Simulation summary

crystal; symmetry; method; result
Sc8Ge3SeS4; No. 166; r²SCAN; "interband ε2 (0.5 eV) 9.3; interband ε2 (0.75 eV) 9.7; interband ε2 (1 eV) 9.3; interband ε2 (1.25 eV) 9.8; interband ε2 (1.5 eV) 11; interband ε2 (2 eV) 13"
La3Pt13B2; No. 191; r²SCAN; "interband ε2 (3 eV) 15; interband ε2 (5 eV) 7.4"
ordered BaAu2Ge0.5Si1.5; No. 115; r²SCAN; "interband ε2 (3 eV) 10; interband ε2 (5 eV) 6.7"
SrCu6Al6; No. 71; r²SCAN; "interband ε2 (0.5 eV) 85; interband ε2 (0.75 eV) 48; interband ε2 (1 eV) 36; interband ε2 (1.25 eV) 34; interband ε2 (1.5 eV) 27; interband ε2 (2 eV) 19"
LaNi2Cu3; P6/mmm; r²SCAN; "interband ε2 (3 eV) 9.8; interband ε2 (5 eV) 6.0"
La2Cu3Ge; Fmmm; r²SCAN; "interband ε2 (0.5 eV) 66; interband ε2 (0.75 eV) 57; interband ε2 (1 eV) 40; interband ε2 (1.25 eV) 25; interband ε2 (1.5 eV) 18; interband ε2 (2 eV) 15"
Sr3Ni3Ga4; No. 160; r²SCAN; "interband ε2 (0.5 eV) 68; interband ε2 (0.75 eV) 53; interband ε2 (1 eV) 35; interband ε2 (1.25 eV) 31; interband ε2 (1.5 eV) 25; interband ε2 (2 eV) 14"
CuAl; No. 129; r²SCAN; "interband ε2 (3 eV) 17; interband ε2 (5 eV) 6.6"
Ta4V2Si5; No. 72; r²SCAN; "interband ε2 (0.5 eV) 76; interband ε2 (0.75 eV) 52; interband ε2 (1 eV) 37; interband ε2 (1.25 eV) 29; interband ε2 (1.5 eV) 25; interband ε2 (2 eV) 18"
BaSrIrGe; No. 160; r2SCAN+rVV10; "interband ε2 (0.5 eV) 52; interband ε2 (0.75 eV) 25; interband ε2 (1 eV) 16; interband ε2 (1.25 eV) 12; interband ε2 (1.5 eV) 10; interband ε2 (2 eV) 9.2"
NiSiAsP2; No. 8; r²SCAN; "interband ε2 (0.5 eV) 8.3; interband ε2 (0.75 eV) 18; interband ε2 (1 eV) 17; interband ε2 (1.25 eV) 15; interband ε2 (1.5 eV) 9.8; interband ε2 (2 eV) 13"
Mg8Pd2Cu; No. 12; r²SCAN; "interband ε2 (3 eV) 6.4; interband ε2 (5 eV) 2.1"